When Se substituting for As in GaAlNAs (space group P2221) (1 in 8) is calculated with MS-PBEl (remark: doubtful: it includes the strain energy of another functional's geometry), the substitutional energy is -0.8 eV.
We ran DFT (PBEsol) on ThLi2K2S4 (space group C2/m) and found that its ΘD (elastic) is 250.2 K.